DFT results

Task: estimate the LDA result for substitutional hafnium on the tantalum site in TiTaCo₆ (P4/mmm, tetragonal) (1-in-4 replacement).
Answer: substitution energy E_sub 0.1 eV

Q: What does PBEsol give for Ge substituting for Al in InGaAlN3 (P3m1) (1 in 4)?
A: The substitution energy E_sub is 3.2 eV.